Simulation summary

When sylvanite AuAgTe4 is calculated with DFT (r2SCAN), the lowest Γ-point phonon frequency excluding acoustic modes (imaginary reported as negative) is 42.67 cm^-1.

When Mo2SSe2Te (Cm) is calculated with PET-OMAD-S+D3(BJ) (machine-learned potential), the lowest Γ-point phonon frequency excluding acoustic modes (imaginary reported as negative) is 33.69 cm^-1.

When orthorhombic zirconium dioxide (No. 29) (-1% biaxial strain parallel to (001)) is calculated with DFT-PBEsol, the lowest Γ-point phonon frequency excluding acoustic modes (imaginary reported as negative) is 125.7 cm^-1.

When monoclinic B3Al2As5 (No. 5) is calculated with DFT-PBE, the lowest Γ-point phonon frequency excluding acoustic modes (imaginary reported as negative) is 135.2 cm^-1, the average electronic part of the relative permittivity is 11.10 and the polarization-averaged long-wavelength refractive index is 3.332.